Calculated properties

DFT (PBEsol) predicts that a Ga atom occupying a Zn lattice site (Ga_Zn) in tetragonal Zn4NiRh2 (I4/mmm) (1 out of 16) has a substitution energy E_sub of -0.67 eV.
r²SCAN+rVV10+SOC gives Cl substituting for I in ThPbI6 (P-31c) (1 in 24) (remark: doubtful: it includes the strain energy of another functional's geometry) a substitution energy E_sub of -0.83 eV.
HSE06 hybrid DFT gives a neutral P-on-As antisite defect (P_As) (site 4 of 4) in triclinic Ga6InP3As4 (P1) (periodic cell with 28 atoms) a calculated largest gap near E_F of 1.619 eV and a calculated highest occupied to lowest unoccupied eigenvalue gap of 1.619 eV.
HSE06 hybrid DFT predicts that the (311) facet of Cu3Au-type Ir3V (t_film = 3.4 Å) (remark: doubtful: it includes the strain energy of another functional's geometry) has a γ_surf of 3.44 J m⁻².
r2SCAN meta-GGA gives rhombohedral Al3AgTi2 (R-3m) (remark: doubtful) a largest atomic spin magnetic moment of 0.854 μ_B.
HSE06 hybrid DFT predicts that a neutral Y vacancy defect (Vac_Y) (next to 1 Ge, 2 S and 3 Se) in triclinic Y6Ge2Se3S (P-1) (periodic cell with 36 atoms) has an average DOS within approximately ±0.4 eV of the Fermi level of 0.190 states/eV per atom.
MS0 gives a Br atom occupying a Se lattice site (Br_Se) (site 5 of 7) in trigonal ZrHf3Se7Te (P3m1) (1 out of 21) an average DOS within approximately ±0.4 eV of the Fermi level of 0.250 states/eV per atom.
rev-vdW-DF2 predicts that orthorhombic ZrGeSSe3 (Cmc21) has a conduction-band effective mass of 0.47 m_e.
HSE06 hybrid DFT gives a neutral Y-on-Mg antisite defect (Y_Mg) in trigonal CuAuPdY3Mg3 (P3) (periodic cell with 27 atoms) an average DOS within approximately ±0.4 eV of the Fermi level of 0.642 states/eV per atom.
In the lab, undoped CdO (phase not stated) shows an optical gap of 2.1 eV (table mostly from optical gaps). HSE06 hybrid DFT gives Bi substituting for Cd (site 2 of 3) in CdO (R3m) (1 in 21) a calculated largest gap near E_F of 1.238 eV and a calculated highest occupied to lowest unoccupied eigenvalue gap of 0.000 eV.
HSE06 hybrid DFT predicts that the (0001) facet of trigonal Rh2Ir7 (P-31m) (t_film = 13.2 Å) has an E_vac − E_F of 5.56 eV.
DFT (PBEsol) predicts that the (110) facet of orthorhombic Co2IrCr (Cmcm) (t_film = 8.8 Å) (remark: doubtful) has a net spin moment of 0.34 Bohr magnetons per atom.
HSE06 hybrid DFT gives the (100) facet of monoclinic Eu2CN2Cl2 (C2/m) (t_film = 14.2 Å) an E_vac − E_VBM of 2.81 eV.
r2SCAN meta-GGA gives the (101) facet of tetragonal Ti5Te4 (I4/m) (t_film = 10.3 Å) an E_vac − E_F of 3.63 eV.
OFR2 gives rhombohedral NiPd3Sb8 (R-3) (remark: doubtful: it includes the strain energy of another functional's geometry) an E_form of -0.31 eV per atom.
r2SCAN meta-GGA predicts that the (010) facet of double perovskite RhZnLa2O6 (t_film = 11.3 Å) has an electron affinity (EA) of 5.04 eV.